Within HSE06+D3, CuHgTeI (Pmma, #51) (remark: without LO-TO splitting) is found to have a highest-frequency Γ mode without LO–TO splitting of 202 cm-1.
Ti2Nb3Co4CuGe4Si (I-4m2, #119) was studied in r2SCAN meta-GGA, where its volume equals 15 Å³/atom.
Sr5Zr2Ti2NbN10 (P4, #75) (wavelength: 1550, thickness: 10) was studied in r2SCAN+rVV10, from the optical spectrum, where its Drude plasma frequency equals 1.62 eV.
Within r2SCAN meta-GGA, Cu2ZnGaAlSe5 (P1) is found to have a magnetic moment per atom of 0.0 Bohr magnetons per atom.
H4BN (Amm2, #38) was studied in r2SCAN+rVV10, where its magnetic moment per atom equals 0.0 Bohr magnetons per atom.
Within r2SCAN+U with independent particles and r2SCAN+U's gap, where absorption reaches 1 per μm, SrLaNbVO6 (Pc) (remark: by direct transitions alone, 0.33 eV above the indirect gap) is found to have an optical absorption edge taken at α = 1 μm⁻¹ of 1.30 eV.
MoSCl (F-43m, #216) was studied in HSE06 hybrid DFT, where its calculated band gap equals 1.9 eV.
Mg7Ge2Bi2 (P-4m2, #115) was studied in HSE06 hybrid DFT, where its E_form equals -0.3 eV/atom.
half-Heusler HfCoSb (F-43m, #216) (gap: HSE06, wavelength: 248, period: 100, width: 30, height: 150) was studied in Meep, on r2SCAN with the gap of HSE06, where its wire-grid polarisation extinction ratio for 248 nm light equals 36.1 dB and its optical transmission through the wire-grid polarizer (WGP) at 248 nm equals 45 %.
BaLaThCu2AuBi4 (Cc, #9) was studied in r2SCAN meta-GGA, where its magnetic moment per atom equals 0.0 Bohr magnetons per atom.
Within r2SCAN meta-GGA, La3Ga2AlCr2O12 (P1) is found to have a modulus of rigidity (G) of 94 GPa and a tensile modulus of 241 GPa.
Within r2SCAN+U, AlCr6Rh3O24 (R3) is found to have a magnetic moment per atom of 0.0 Bohr magnetons per atom.